r²SCAN+rVV10 predicts that methoxo(methyl)bis(methylcyclopentadienyl)hafnium adsorbed on a full inhibitor layer of acetylacetone (enol) (bound by Hacac → C5H7O2* + ½ H2; 2.5 per nm²), less one molecule per cell, on clean ruthenium (0001) surface (1.57 nm² supercell) has a shortest carbon–ruthenium distance, from the molecule to the surface of 2.71 Å, a Hf height of the precursor above the pristine layer's top heavy atom of 2.3 Å and a net Bader charge of the adsorbed molecule of 0.03 e.